Simulation summary

According to rev-vdW-DF2, H2 adsorbed on Rh(111) has a zero-point energy change on adsorption of 0.07 eV, a net Bader charge on the adsorbate of 0.02 e, a work function change on adsorption (one adsorbate per 1.01 nm²) of -0.20 eV and a highest harmonic wavenumber of the adsorbate of 2208 cm-1. At the HSE06+rVV10 on r²SCAN+rVV10 geometries level, single Al atom on freestanding 1H-WS2 monolayer with one S vacancy in the top S layer (remark: the same calculation in r2SCAN+rVV10 missed its lab check) shows a binding energy (at its deepest site, against the free atom, positive if bound) of 2.80 eV, an energy relative to the free atom (at the transition state for passing through) of 2.12 eV, an energy relative to an adatom on the pristine sheet (at its deepest site) of -1.64 eV and an energy relative to an adatom on the pristine sheet (at the transition state for passing through) of 3.28 eV. According to hybrid DFT (HSE06), a Mg substitutional on Ti in rutile O2Ti (P42/mnm, no. 136) (charge -1, spin 1/2, about Cs symmetry, nucleus: O with 3 Ti at 1.93 to 2.01 Å, 2.76 Å from the atom with the most spin, mean of 2 alike) (remark: this charge is never the stable one) has a principal ¹⁷O hyperfine value (smallest in size) of 0.11 MHz, a principal ¹⁷O hyperfine value (middle in size) of 0.18 MHz, a principal ¹⁷O hyperfine value (largest in size) of -9.65 MHz and a core-polarization part of the isotropic ¹⁷O hyperfine coupling of 2.59 MHz. According to ωB97X-D3(BJ), gaseous InHI2⁺ (doublet, cation of: hydridodiiodoindium) has a Hirshfeld charge on the In atom of 0.66 e, a Hirshfeld charge on the H atom of -0.02 e, a Hirshfeld charge on each I atom of 0.18 e, a Hirshfeld spin population on the In atom of 0.01, a Hirshfeld spin population on the H atom of 0.00 and a Hirshfeld spin population on each I atom of 0.50. According to hybrid DFT (HSE06), N_O in amorphous In-Zn oxide (In:Zn = 5:1) (at an O site originally bonded to In at 2.04 Å, In at 2.07 Å, In at 2.11 Å) (remark: a learned potential made the glass; not checked against measurements, and a related check on crystals missed; one site in one model) has a transition level above valence band (+1/-1) of 1.96 eV. At the r²SCAN with semicore states level, an O atom (bonded to 2 In, 1 Ga and 1 Zn at 1.92 to 2.29 Å) in amorphous In-Ga-Zn oxide (In:Ga:Zn = 2:2:1) (defect-free, quenched sample 5) (remark: such values missed their lab check; a learned potential made the glass) shows a quadrupole coupling C_Q of ¹⁷O of -2.42 MHz. According to r²SCAN+rVV10, AlN in the flat-layer P6_3/mmc-type hexagonal structure (planarity imposed), with Ca on 8.33% and Ta on 4.17% of cation sites (stress-free, one quasi-random Al42Ca4Ta2N48 cell) has an effective coordination number of N of 4.4 and a mean bond length of N of 1.967 Å. According to DFT (r2SCAN), the sigma-3 asymmetric tilt grain boundary (771)/(113) with tilt axis [1-10] in fcc Cu (remark: this method missed its lab check) has a grain boundary energy of 0.42 J/m² and an excess volume per area of 0.12 Å. According to r²SCAN on r²SCAN+rVV10 geometries, the adsorbed product of the step SiMe3(NMe2) → SiMe3* + NMe2* on bare TiN(100) (coverage 0.86 per nm²) (remark: the product may have lower forms) has a work function with the adsorbate of 2.57 eV. At the optB88-vdW//r²SCAN+rVV10 level, the reaction MoO2Cl2 → MoO2Cl* + Cl* at a full inhibitor layer of ethanol (bound by EtOH → C2H5O* + ½ H2; 4.2 per nm²), less one molecule per cell, on bare Pt(111) (1.67 nm² cell) (remark: not checked against measurements; a lower path may exist; from a constrained structure, not a true saddle; the top may be a constrained point on the way into the layer) shows a transition-state energy (relative to the separated reactants) of -0.02 eV and a shift of the transition-state energy by the inhibitor (inhibited less uninhibited surface, each at its best site) of 1.09 eV. According to r²SCAN on r²SCAN+rVV10 geometries, a Ta atom (bonded to 5 Cl) of gaseous tantalum pentachloride (TaCl5) (isolated molecule) has a Bader charge of Ta (ground state) of 2.47 e and a Bader charge of Ta (with the core hole, counting its charge) of 2.18 e. At the PBEsol on r²SCAN+rVV10 geometries level, an unsupported ultrathin film of rutile-phase GeO2 (P42/mnm) consisting of 4 cation planes parallel to (110) (2×1 cell, with 5 H2O taken up on each face per 36 Å² cell) (remark: not checked against measurements) shows an energy relative to the bulk rutile (P42/mnm) phase and free H2O at 0 K of -313.1 meV per cation. According to HSE06 ΔSCF on r²SCAN+rVV10 geometries, a surface Al atom (bonded to 4 O, and to O of the adsorbate; 3.2 Å below the adsorbate-free surface's top heavy atom; one of 2 alike) beside reacted MeCHO (bonded to the surface, from which H2O came loose) on amorphous Al2O3 with 7.2 OH per nm² (coverage 0.90 per nm²) (remark: one small patch, and a learned potential made the glass; the surface is metastable, as it has a lower form; other products may be lower) has a core-level Al 2p3/2 binding-energy shift (relative to the substrate's own line) of 0.54 eV. According to RPBE//r²SCAN+rVV10, the etch step (*O)3SiF + CH3F(g) → (*O)2SiF2 + *OCH3 (CH3F breaking the Si-O back bond) on α-cristobalite SiO2(101) at a single-silanol coverage of 4.9 groups/nm² (1.63 nm² cell) (remark: not checked against measurements) has an adsorption energy before reaction (negative if bound) of -0.06 eV and a reaction energy (from the separated reactants to the product) of 1.04 eV. At the r²SCAN on r²SCAN+rVV10 geometries level, a Cl atom (in Cl3Ti; bonded to Ti, and to 2 Ru of the surface) of the adsorbed product of the step TiCl4 → TiCl3* + Cl* on bare Ru(0001) surface (coverage 0.99 per nm²) (remark: the product may have lower forms) shows a Bader charge of Cl (ground state) of -0.60 e, a Bader charge of Cl (with the core hole, counting its charge) of -0.07 e and an adsorbate's gain of Bader electrons with the core hole (which overstates the charge transfer) of 0.61. At the rev-vdW-DF2 level, δ-Pd2Al3 (P-3m1) shows a highest phonon frequency, without LO-TO splitting of 362 cm-1, a zero-point energy of 0.038 eV/atom and a vibrational entropy at 298 K per mole of formula units of 144.6 J/(mol K). At the rev-vdW-DF2 level, EtSH adsorbed on W(110), with half a layer of O in threefold hollows (2×1) (coverage 0.88 per nm², reacted: split into C2H5S (on W) and H (on W), 1 S-H bond opened) (remark: not checked against measurements; other products may be lower) shows a reactive adsorption energy from the gas (negative if exothermic) of -2.34 eV. According to harmonic transition-state theory on optB88-vdW//rev-vdW-DF2, the reaction Ti(N(CH3)2)2(Cp)* → Ti(N(CH3)2)2* + (Cp)* on Si-terminated TiSi(210) (axes b < c < a) (remark: the same calculation in rev-vdW-DF2 missed its lab check on barriers; the saddle has no imaginary mode on a rigid slab; the surface itself rearranges; DFT didn't follow the whole path) has a log10 of the forward rate constant in s⁻¹ (200 °C) of 6.0, a log10 of the forward rate constant in s⁻¹ (300 °C) of 7.4, a log10 of the forward rate constant in s⁻¹ (400 °C) of 8.4 and a log10 of the backward rate constant in s⁻¹ (300 °C, per site at unit coverages) of 8.1. According to r²SCAN+rVV10, a free-standing (101) film of 8 cation layers cut from polar orthorhombic (Pca21) Hf0.5Zr0.5O2 (polar axis c, Hf and Zr in alternate planes, with 3 × (O replaced by 2 F) on each face per 37 Å² cell) (remark: not checked against measurements; the k-mesh can miss a band edge) has an electron affinity (from the bulk band edge, polarization's positive face) of 4.40 eV and an electron affinity (from the bulk band edge, polarization's negative face) of 5.36 eV. According to transition-state theory on ωB97M-V//r²SCAN+rVV10, the reaction O-H* + Hf(NMe2)4 → O-Hf(NMe2)3* + HNMe2 (Hf(NMe2)4 = tetrakis(dimethylamido)hafnium) at a full inhibitor layer of acetylacetone (enol) (bound by Hacac + OH* → C5H7O2* + H2O; 3.3 per nm²), less one molecule per cell, on amorphous HfO2 surface bearing 6.7 OH groups per nm² (1.19 nm² cell, gas at 10 Pa) (remark: not checked against measurements; a surface atom is drawn up, over an unknown barrier; an unconfirmed saddle; one patch of a glass that a learned potential made; with estimated vibrations) has a log10 of the net rate per site in s⁻¹, ignoring competing reactions (150 °C) of -14.9, a log10 of the net rate per site in s⁻¹, ignoring competing reactions (250 °C) of -13.3 and a log10 of the net rate per site in s⁻¹, ignoring competing reactions (350 °C) of -12.2. At the ωB97M-V//r²SCAN+rVV10 level, the reaction N-H* + SiH3(NiPr2) → N-SiH3* + HNiPr2 (SiH3(NiPr2) = (diisopropylamino)silane) on amorphous Si3N4 with 4.3 NH2 and 4.3 NH per nm² (1.16 nm² cell) (remark: not checked against measurements; its edge-sharing tetrahedra may be unusually reactive; one patch of a glass that a learned potential made; the slab has a lower form) shows a reaction energy (from the separated reactants to the adsorbed products) of -0.99 eV, a reaction energy (from the separated reactants to the separated products) of -0.51 eV and a desorption energy of the gaseous product of 0.48 eV. According to ωB97M-V//ωB97X-D3(BJ), the gas-phase dissociative electron attachment e⁻ + Sb(NMe2)2 → Sb(NMe2)⁻ + NMe2 (remark: not checked against measurements) has a thermochemical threshold energy at 0 K of 1.01 eV. According to ωB97X-D3(BJ), the gas-phase ligand exchange SiH2Cl2 + Al(CH3)3 → SiH2ClCH3 + Al(CH3)2Cl has a reaction entropy at 298 K and 1 bar of 6.9 J/(mol K) and a zero-point contribution to the reaction enthalpy of 4.1 kJ/mol. At the DFT (r2SCAN) level, H_i diffusion in CV (Fm-3m, no. 225) (at the highest saddle for diffusion in three dimensions, H next to 2 C and 2 V) (remark: run without spin, though r2SCAN would give the crystal moments) shows a vibrational energy ħω of H in the fixed host (lower of two modes across the path) of 75 meV and a vibrational energy ħω of H in the fixed host (higher of two modes across the path) of 258 meV. According to scalar-relativistic MP2, the F + Fe system (two neutral atoms in free space) (lowest electronic state found, head-on collision, by centre-of-mass energy) (remark: not checked against measurements) has a distance of closest approach (at 1 eV) of 1.317 Å, a distance of closest approach (at 3 eV) of 1.267 Å, a distance of closest approach (at 10 eV) of 1.153 Å, a distance of closest approach (at 30 eV) of 0.984 Å, a distance of closest approach (at 100 eV) of 0.754 Å and a distance of closest approach (at 300 eV) of 0.563 Å. At the r²SCAN+rVV10 + harmonic transition-state theory on rescaled r²SCAN geometries and vibrations level, B migration by the interstitial mechanism in Ti (P63/mmc) (in the fastest direction, within the (001) plane, under 1 bar each of B2H6 and H2, as if the solution stayed dilute and no compound formed) (remark: the same calculation in r2SCAN missed its lab check on diffusivities; beyond the dilute limit, so only a formal value) shows a log10 of the permeability in atoms/(m s) (100 °C) of 18.6, a log10 of the permeability in atoms/(m s) (400 °C) of 22.9 and a log10 of the permeability in atoms/(m s) (800 °C) of 25.0. At the HSE06-D3(BJ) on r²SCAN+rVV10 geometries level, a parallel bilayer of PtSe2 on ZrS2 midway between AbC AbC and AbC BcA stacking (sites lettered from the bottom, anions in capitals, strained to a common lattice) (remark: not checked against measurements; sensitive to the layer spacing, which this method didn't relax) shows an energy relative to AbC AbC stacking of 44.46 meV per unit cell. At the ωB97X-D3(BJ) level, gaseous RuO3(NH2)(OH) (remark: a species has a lower, rearranged form) shows a dipole moment of 2.05 D. According to r²SCAN ΔSCF on r²SCAN+rVV10 geometries, a surface Co atom (bonded to H and 9 Co; level with the adsorbate-free surface's top heavy atom; one of 3 alike) beside reacted HBr (split into Br (on Co) and H (on Co)) on bare Co(0001) (coverage 1.19 per nm²) (remark: its calibration, in a metal, may not carry over; other products may be lower; about the mean of a spin-split line) has a core-level Co 2p3/2 binding energy (from the Fermi level, calibrated to one measured line) of 778.31 eV. At the ωB97M-V/C-PCM//B3LYP-D4 level, the aqueous-phase H2O2/HF oxidation of the Si–Si bond in a Si(OH)3-SiH3 cluster representing silicon (3 further explicit waters, etchant at 1 mol/L, its parts already together, multistep oxidation) (remark: this method missed its lab check) shows a Gibbs energy of the reactant complex relative to the separated reactants (25 °C) of 13.9 kJ/mol, a Gibbs energy of the first transition state relative to the separated reactants (Si-O forms and H transfer, 25 °C) of 73.2 kJ/mol, a Gibbs energy of the intermediate relative to the separated reactants (adduct, 25 °C) of 65.7 kJ/mol, a Gibbs energy of the second transition state relative to the separated reactants (Si-O forms, Si-Si breaks, O-O breaks and 2 H transfers, 25 °C) of 98.6 kJ/mol and a Gibbs energy of the product complex relative to the separated reactants (25 °C) of -546.8 kJ/mol. According to DD-PBE0 on HSE06 geometries, an Al substitutional on Si adjacent to interstitial H in 4H-CSi (P63mc, no. 186) (4H polytype, charge -1, spin 1/2, on the quasi-cubic site of Si, about Cs symmetry, nucleus: Al with 4 C at 1.97 to 1.99 Å, part of the defect, 2.38 Å from the atom with the most spin) (remark: this charge is never the stable one; the isotropic part lacks core polarization) has an isotropic ²⁷Al hyperfine coupling a of 27.4 MHz and an axial ²⁷Al hyperfine coupling b (A∥ = a + 2b) of 1.96 MHz. At the r²SCAN+rVV10 level, Y-doped wurtzite AlN with Y on 8.33% of cation sites, confined to alternate (0001) planes (stress-free, Al44Y4N48 cell) shows an effective coordination number of Al of 4.0, a mean bond length of Al of 1.899 Å, an effective coordination number of Y of 4.1, a mean bond length of Y of 2.195 Å, an effective coordination number of N of 3.8 and a mean bond length of N of 1.906 Å.